First-principles data

* magnesium antimonate (MgSb2O6) (Cmmm): DFT (r2SCAN) relative energy vs. P42/mnm ordering 75.59 meV per atom
* lithium silver fluoride (Li2AgF6) (Cmmm): SevenNet-0 (machine-learned potential) relative energy vs. P42/mnm ordering 53.14 meV per atom